{"compound": "ScGdO3", "space_group": "Pnma, orthorhombic", "method": "DFT (r2SCAN)", "formation energy [eV/atom]": -3.8}